DFT results

We ran r²SCAN on tetragonal SrCoB in P4/nmm and found that its ΔE_f is -0.2 eV/atom.